Calculated properties

RPBE+D4 gives F in an interstitial site at the bilayer-graphene/NiAl(110) coincidence interface (area per solute 1.04 nm², commensurate at 9:20 surface cells, twist angle of 30°, in-plane strains of 0.8% and -1.2% in the graphene) (remark: the same calculation in r2SCAN missed its lab check; an idealized interface, with no sites tried inside the graphene) a segregation-induced change in the ideal work of separation per solute atom left on the graphene side (Rice-Wang, negative = embrittling) of 2.56 eV.
RPBE//rev-vdW-DF2 gives the bond scission of adsorbed CH2CH2I that gives CH2CHI* and H* on platinum (111) a forward activation barrier from the adsorbed reactant of 1.14 eV.